Computed values

Crystal & System & Theory & Remark & Initial-state ΔBE(O 1s) vs. the O mean in the defect-free film [eV] & O 1s binding energy shift in the initial-state approximation, relative to the same atom without the defect [eV] \\
\hline
low-density a-InGaZnO₄ (ρ = 4.75 g/cm³) & O atom (bonded to 1 In and 2 Zn; to 2 In and 2 Zn without the defect; 3.61 Å from the defect) at an O vacancy holding two H (charge 0; as two H on metals; the missing O was bonded to 2 In and 1 Ga; nearest metals Ga at 1.7 Å, In at 2.0 Å, In at 2.4 Å, Ga at 3.3 Å and Zn at 3.8 Å) & r2SCAN & not checked against measurements; a learned potential made the glass; with the core hole its sign may differ & -0.34 & -0.23 \\